{"compound": "Li6LaAs3", "space_group": "P63mc", "system": "(11-21) surface", "method": "r2SCAN", "surface energy γ [J/m²]": 0.80}